Calculated properties

(111)-oriented polar orthorhombic ZrO2 (space group Pca2_1) between short-circuited nitrogen-terminated MoN(0001) electrodes, 6 cation planes thick, NiAs-type MoN strained to fit the film, abrupt single-domain model, polarization counted from cubic fluorite
functional: LDA on r2SCAN+rVV10 geometries
remark: not checked against measurements; an electrode reconstructed; the film became distorted at an interface
out-of-plane electric field in the film (negative when opposite to the polarization): -1.7 MV/cm

a shorted capacitor of polar (Pca21) Hf0.5Zr0.5O2 (111) between Si-ended CoSi2(111) electrodes, 6 cation planes thick, ordered alloy, fluorite-type CoSi2 strained to fit the film, abrupt single-domain model, polarization counted from cubic fluorite
functional: LDA on r2SCAN+rVV10 geometries
remark: not checked against measurements
out-of-plane electric field in the film (negative when opposite to the polarization): 0.3 MV/cm

a shorted capacitor of tetragonal (P4mm) KNbO3 (001) between MoO2-ended SrMoO3(001) electrodes, 17 cation planes thick, ending in KO, cubic perovskite SrMoO3 strained to fit the film, abrupt single-domain model
functional: LDA on r2SCAN+rVV10 geometries
remark: not checked against measurements; sensitive to the k-mesh; carriers spilled into the film in r2SCAN+rVV10, so barriers and fields reflect a pinned band edge, not the interface
out-of-plane electric field in the film (negative when opposite to the polarization): -1.2 MV/cm

W(001)/Pca2_1-Hf0.5Zr0.5O2(001)/W(001) junction in short circuit, 8 cation planes thick, ordered alloy, bcc W strained to fit the film, abrupt single-domain model, polarization counted from cubic fluorite
functional: TASK on r2SCAN+rVV10 geometries
remark: not checked against measurements; the electrode is strained by up to 5.2%
out-of-plane electric field in the film (negative when opposite to the polarization): 1.4 MV/cm

a shorted capacitor of wurtzite AlN (0001) between Ni-ended NiSi2(001) electrodes, 8 cation planes thick, fluorite-type NiSi2 strained to fit the film, abrupt single-domain model
functional: LDA on r2SCAN+rVV10 geometries
remark: not checked against measurements; an electrode reconstructed
out-of-plane electric field in the film (negative when opposite to the polarization): -4.0 MV/cm

(001)-oriented polar orthorhombic Hf0.5Zr0.5O2 (space group Pca2_1) between short-circuited titanium-terminated TiN(111) electrodes, 8 cation planes thick, ordered alloy, rock-salt TiN strained to fit the film, abrupt single-domain model, polarization counted from cubic fluorite, with 1/6 O added for each outermost cation at its top interface, polarized away from the top interface
functional: r2SCAN+rVV10
remark: not checked against measurements; the film became distorted at an interface
out-of-plane electric field in the film (negative when opposite to the polarization): -1.6 MV/cm

a shorted capacitor of tetragonal (P4mm) BaTiO3 (001) between Pt(001) electrodes, 21 cation planes thick, ending in TiO2, fcc Pt strained to fit the film, abrupt single-domain model
functional: LDA on r2SCAN+rVV10 geometries
remark: not checked against measurements; carriers spilled into the film in r2SCAN+rVV10, so barriers and fields reflect a pinned band edge, not the interface
out-of-plane electric field in the film (negative when opposite to the polarization): -1.2 MV/cm

short-circuited Pd(001)/PbTiO3(001)/Pd(001) capacitor with a tetragonal P4mm film, 17 cation planes thick, ending in PbO, fcc Pd strained to fit the film, abrupt single-domain model
functional: r2SCAN+rVV10
remark: not checked against measurements
out-of-plane electric field in the film (negative when opposite to the polarization): -2.4 MV/cm

a shorted capacitor of polar (Pca21) Hf0.5Zr0.5O2 (001) between Cu(001) electrodes, 8 cation planes thick, ordered alloy, fcc Cu strained to fit the film, abrupt single-domain model, polarization counted from cubic fluorite
functional: PBEsol on r2SCAN+rVV10 geometries
remark: not checked against measurements
out-of-plane electric field in the film (negative when opposite to the polarization): 0.3 MV/cm

a shorted capacitor of wurtzite Al0.67Sc0.33N (0001) between Pt(111) electrodes, 8 cation planes thick, ordered alloy with zigzag chains of the rarer cation, fcc Pt strained to fit the film, abrupt single-domain model, with 1/3 N removed and 1/3 O added for each outermost cation at its top interface, polarized away from the top interface
functional: r2SCAN+rVV10
remark: not checked against measurements
out-of-plane electric field in the film (negative when opposite to the polarization): 1.1 MV/cm

(0001)-oriented wurtzite Al0.67Sc0.33N between short-circuited titanium-terminated TiN(111) electrodes, 8 cation planes thick, ordered alloy with zigzag chains of the rarer cation, rock-salt TiN strained to fit the film, abrupt single-domain model, with 1 N added for each outermost cation at its top interface, polarized toward the top interface
functional: r2SCAN+rVV10
remark: not checked against measurements; the electrode is strained by up to 5.6%
out-of-plane electric field in the film (negative when opposite to the polarization): 7.9 MV/cm

(0001)-oriented wurtzite Zn0.67Mg0.33O between short-circuited tantalum-terminated TaN(111) electrodes, 8 cation planes thick, ordered alloy with zigzag chains of the rarer cation, rock-salt TaN strained to fit the film, single domain
functional: LDA on r2SCAN+rVV10 geometries
remark: not checked against measurements; an interface reacted; carriers spilled into the film in r2SCAN+rVV10, so barriers and fields reflect a pinned band edge, not the interface
out-of-plane electric field in the film (negative when opposite to the polarization): -2.2 MV/cm